DFT results

Task: estimate the vdW-DF-C09 result for VPt4Ni3Si4 in Pm.
Answer: density of electronic states g(E) within roughly 0.4 eV on either side of the Fermi level 0.598 states/eV per atom

Task: estimate the DFT (PBEsol) result for Cr2TaNbC4 (chromium tantalum niobium carbide) in R3m (R3m order with 20% unlike pairs).
Answer: density of electronic states g(E) within roughly 0.4 eV on either side of the Fermi level 0.612 states/eV per atom, spin polarisation near the Fermi level 28.51 %, max. atomic spin moment m_s 1.305 μB and relative energy taking the R-3m atomic ordering with 40% unlike-species pairs as zero 10.50 meV per atom

Q: What does r2SCAN+rVV10 give for WTiO4 (tungsten titanium oxide) in I41md (remark: doubtful: the average over energy may be far from the value at the Fermi level itself, and can even change the other way)?
A: The density of electronic states g(E) within roughly 0.4 eV on either side of the Fermi level is 0.516 states/eV per atom.

Q: What does vdW-DF-cx give for YRh4Si6 (yttrium rhodium silicide) in I-42m?
A: The density of electronic states g(E) within roughly 0.4 eV on either side of the Fermi level is 0.313 states/eV per atom.